Formula	Space group	System	Method	DOS near EF (about ±0.2 eV) [states/eV per atom]
Nb4V2C3	C2/m	(110) surface, 9.0 Å film	PBE	0.724
tin	-	(111)-oriented slab, around 8 Å in thickness	PBEsol	0.590